{"formula": "Si5GeN8", "sg": "R-3m", "xc": "GGA-PBEsol", "highest zone-centre vibration of the computed cell [cm⁻¹]": 927.4, "energy of mixing from Ge3N4 and Si3N4 in the Fd-3m structure [meV/atom]": 36.69}
{"formula": "ordered In0.5Ga0.5N", "sg": "P-4m2, No. 115", "xc": "PET-OMat-S (machine-learned potential)", "volume [Å³ per atom]": 13.8}
{"formula": "WGe2 (tungsten digermanide)", "sg": "I4/mmm, No. 139", "case": "(110) surface plane, slab thickness = 9.5 Å", "xc": "PET-OMAD-S (machine-learned potential)", "surface energy [J/m²]": 1.68}
{"formula": "MoS3Se3W2", "sg": "Cm, No. 8", "case": "nanosheet, 2-layer", "xc": "PBE+D3(BJ)", "cleavage energy [J/m²]": 0.57}
{"formula": "rock-salt AgCl", "sg": "Fm-3m", "case": "(001) surface, 8.2 Å film", "xc": "GGA-PBE", "electron affinity [eV]": 4.37, "experiment": "AgCl (Fm-3m): electron affinity = 3 eV"}
{"formula": "SnGeO4", "case": "(100) film, about 10 Å thick ({110} on the underlying tetragonal axes), with S for the outermost O", "xc": "DFT-LDA", "computed band gap [eV]": 0.00}
{"formula": "ordered PtGe0.5Si0.5", "case": "(100) thin film, film thickness ca. 8 Å, Miller indices {110} referred to the underlying tetragonal lattice", "xc": "RPBE", "work function [eV]": 4.73}
{"formula": "Ta2NbGe3Si3", "sg": "C2", "xc": "PET-OMat-S (machine-learned potential)", "lowest optical phonon at the zone centre (negative if imaginary) [cm⁻¹]": 99.27}
{"formula": "ordered Sc0.75Ga0.25N", "sg": "I4/mmm, No. 139", "xc": "HSE", "computed band gap [eV]": 1.66}
{"formula": "Sn2SiGe", "sg": "Imm2", "case": "(110) surface, 12.4 Å film, hydrogen-capped", "xc": "GGA-PBE", "electron affinity [eV]": 4.07}
{"formula": "BaO6SnSrTi", "sg": "F-43m, No. 216", "xc": "HSE03", "computed band gap [eV]": 4.67}
{"formula": "OSTi2 (010) surface", "sg": "Imm2, No. 44", "case": "slab thickness = 12.2 Å", "xc": "GGA-PBEsol", "remark": "doubtful: the cells may differ in a second way, such as a distortion that only some of them made, so their differences needn't come from the stated change", "surface energy [J/m²]": 1.15}
{"formula": "AlI3O9", "sg": "P6_3, No. 173", "xc": "MS2", "remark": "doubtful: it includes the strain energy of another functional's geometry", "formation energy [eV per atom]": -1.02}
{"formula": "GeHfO8TiZr", "sg": "I-4, No. 82", "xc": "GGA-PBE", "electron effective mass [electron masses]": 2.39}
{"formula": "D022 vanadium trialuminide (100) surface", "case": "slab thickness = 9.4 Å", "xc": "GGA-PBEsol", "density of states within about 0.2 eV of the Fermi level [states/eV per atom]": 0.639}
{"formula": "Al3InMg3O12Sc2", "sg": "Cm, No. 8", "xc": "LAK", "electron effective mass [electron masses]": 0.44}